Computed values

With LDA, we obtain for MgZn3S3Te (P3m1) (+2.25% shear strain between [0001] and [1-100]) a mean electron effective mass of 0.15 m_e.
Calculations on CsRb3P2Br10 (Pmm2) (at 0.5 GPa) with HSE (remark: doubtful) yield a mean electron effective mass of 0.61 m_e.
With GGA-PBEsol, we obtain for orthorhombic Cs4Ca2Cl4IBr3 (Amm2) (-0.5% uniaxial strain along [010]) a mean electron effective mass of 0.36 m_e.
Calculations on Si2GeC3 (Cm) (-1.6% biaxial strain in the (100) plane) with GFN1-xTB (tight binding) yield a mean electron effective mass of 0.71 m_e.
With TM, we obtain for trigonal ordered Ga0.5Al0.5P (P3m1) a mean electron effective mass of 0.32 m_e.
With GGA-PBEsol, we obtain for cubic Ca3GeO5 (P-43m) (-1.5% biaxial strain in the (001) plane) a mean electron effective mass of 0.42 m_e.
Calculations on orthorhombic Cs2SiAsP (Ima2) with mTASK yield a mean electron effective mass of 0.76 m_e.
Calculations on monoclinic KLiZn3O4 (Cm) (+1% biaxial strain in the (001) plane) with SG4 yield a mean electron effective mass of 0.28 m_e.
Calculations on rhombohedral Sc2PbZrO6 (R3) with r²SCAN yield a mean electron effective mass of 1.34 m_e.
Calculations on tetragonal HgCoC4N4Se4 (I-4) (-0.8% biaxial strain in the (001) plane) with GGA-PBEsol (remark: doubtful: it relaxed to a cell whose proportions differ from the given one's by over 8%) yield a mean electron effective mass of 2.34 m_e.
Calculations on Na2AlGaSSe3 (P1) with GGA-PBEsol yield a mean electron effective mass of 0.23 m_e.
Calculations on orthorhombic Cs2KRbMg2Cd2Sb4 (Fmm2) (+2.4% uniaxial strain along [100]) with TASK yield a mean electron effective mass of 0.23 m_e.
With WC, we obtain for cubic Ba2CrNbO6 (Fm-3m) (remark: not the ground state) a mean electron effective mass of 0.55 m_e.
With r²SCAN+D3(BJ), we obtain for rhombohedral LaH2I (R-3m) a mean electron effective mass of 1.86 m_e.
With r²SCAN-L, we obtain for tetragonal ordered Sn0.125Ge0.125Si0.75 (I-4) a mean electron effective mass of 0.29 m_e.
Calculations on monoclinic BaZrPbO5 (C2/c) (+1% biaxial strain in the (100) plane) with r²SCAN yield a mean electron effective mass of 0.41 m_e.